loss of one O atom from adsorbed CH$_{3}$C(CH$_{3}$)(O)N to the Cu(111) surface, leaving CH$_{3}$C(CH$_{3}$)N* and O* / RPBE//rev-vdW-DF2 / activation barrier from the adsorbed reactant 0.22 eV
reaction SiCH3* → CH3* + Si* on Si-terminated IrSi(011) (axes b < a < c) / optB88-vdW//rev-vdW-DF2 (remark: the same calculation in rev-vdW-DF2 missed its lab check) / activation barrier from the adsorbed reactant 1.18 eV
the reaction Ni(CH2CHCH2)(Cp)* → Ni(CH2CHCH2)* + (Cp)* on Ni/Si-terminated NiSi(111) / optB88-vdW//rev-vdW-DF2 (remark: the same calculation in rev-vdW-DF2 missed its lab check; DFT didn't follow the whole path) / activation barrier from the adsorbed reactant 0.41 eV / energy of the transition state relative to the gas-phase reactant -1.63 eV
surface reaction SiCH₃* → CH₃* + Si* on the Si-terminated NbSi₂(10-12) surface / optB88-vdW//rev-vdW-DF2 (remark: the same calculation in rev-vdW-DF2 missed its lab check; the surface itself rearranges) / activation barrier from the adsorbed reactant 1.69 eV
elementary step *SiCl$_{3}$N(C(CH$_{3}$)(NCH(CH$_{3}$)$_{2}$))(CH(CH$_{3}$)$_{2}$) → *SiCl$_{3}$ + *iPr-amd on the Si termination of NiSi$_{2}$(111), iPr-amd: N,N'-diisopropylacetamidinate / RPBE//rev-vdW-DF2 (remark: a lower, chelated state may have been missed; the saddle is mainly another motion than the bond's breaking; the reactant is unbound in this method, so this means little) / activation barrier from the adsorbed reactant 1.55 eV
loss of one H atom from adsorbed CH$_{2}$CHCH$_{2}$ to the Mo(110) surface, leaving CH$_{2}$CHCH* and H* / optB88-vdW//rev-vdW-DF2 (remark: the same calculation in rev-vdW-DF2 missed its lab check) / activation barrier from the adsorbed reactant 0.54 eV
reaction Rh(cyclo[CH2CH2CHCHCH2CHCHCH])(Cp)* → Rh(Cp)* + cyclo[CH2CH2CHCHCH2CHCHCH]* on Rh(111) / optB88-vdW//rev-vdW-DF2 (remark: the same calculation in rev-vdW-DF2 missed its lab check; a bond is so stretched that an adsorbate may be little more than its pieces; close to its periodic image, so may depend on the cell's size; DFT didn't follow the whole path; the saddle is mainly another motion than the bond's breaking) / activation barrier from the adsorbed reactant 0.93 eV
reaction cyclo[C(C(C)(CH))CHCHC(CH2)CHCH]* → cyclo[C(CC)CHCHC(CH2)CHCH]* + CH* on Ru(0001) / RPBE//rev-vdW-DF2 / activation barrier from the adsorbed reactant 0.90 eV
dissociation of adsorbed SiHF into adsorbed SiH and an adsorbed F atom on Ni-terminated δ-Ni$_{2}$Si(100) (axes b < a < c) / RPBE//rev-vdW-DF2 / activation barrier from the adsorbed reactant 1.42 eV
bond scission in adsorbed H$_{2}$O$_{2}$ to give 2 OH* on Ni(111) / RPBE//rev-vdW-DF2 (remark: the saddle is mainly another motion than the bond's breaking) / activation barrier from the adsorbed reactant 0.09 eV / energy of the transition state relative to the gas-phase reactant 0.05 eV
splitting of chemisorbed CH$_{3}$NCH$_{2}$ into adsorbed CH$_{3}$NCH and a hydrogen adatom on Al-terminated Al$_{3}$Ta(110) / rev-vdW-DF2 (remark: this method missed its lab check) / activation barrier from the adsorbed reactant 1.06 eV / energy of the transition state relative to the gas-phase reactant -0.52 eV
SiClCH₃* → CH₃* + SiCl* on Co(0001) / optB88-vdW//rev-vdW-DF2 (remark: the same calculation in rev-vdW-DF2 missed its lab check) / activation barrier from the adsorbed reactant 0.88 eV
loss of one H atom from adsorbed CH$_{3}$CHCH to the Ir(111) surface, leaving CH$_{3}$CCH* and H* / optB88-vdW//rev-vdW-DF2 (remark: the same calculation in rev-vdW-DF2 missed its lab check) / activation barrier from the adsorbed reactant 0.38 eV
reaction Ti(N(CH3)2)Cl2* → Ti(N(CH3)2)Cl* + Cl* on Si-terminated C54-TiSi2(111) / RPBE//rev-vdW-DF2 / activation barrier from the adsorbed reactant 0.39 eV
surface reaction Al(CH$_{3}$CH(CH$_{2}$)CH$_{3}$)3Cl(ads) → Al(CH$_{3}$CH(CH$_{2}$)CH$_{3}$)3(ads) + Cl(ads) on NiAl(110) with mixed Al/Ni termination / optB88-vdW//rev-vdW-DF2 (remark: the same calculation in rev-vdW-DF2 missed its lab check) / activation barrier from the adsorbed reactant 0.46 eV
cyclo[CH(SiI$_{3}$)CHCHCHCH](a) → Cp(a) + SiI$_{3}$(a) step on a TaSi$_{2}$(10$\bar{1}$2) slab with Si termination / optB88-vdW//rev-vdW-DF2 (remark: the same calculation in rev-vdW-DF2 missed its lab check) / activation barrier from the adsorbed reactant 0.88 eV / energy of the transition state relative to the gas-phase reactant -0.61 eV